Simulation summary

PBEsol ΔSCF on r²SCAN+rVV10 geometries gives a surface Ga atom (bonded to 3 O, and to Cl of the adsorbate; 0.2 Å below the adsorbate-free surface's top heavy atom) beside intact adsorbed HfCl4 on adsorbate-free β-Ga₂O₃(010) (adsorbed at a surface density of 0.73 × 10¹⁴ per cm²) (remark: its lab check passed, but had no case like this; the surface is metastable, as it has a lower form; its calibration, in a metal, may not carry over; at best metastable, as a reacted form is lower; a bond of the surface opens) a Ga 2p3/2 core-level binding energy (CLBE, from the surface's pre-adsorption vacuum level, aligned to one measured peak) of 1123.15 eV.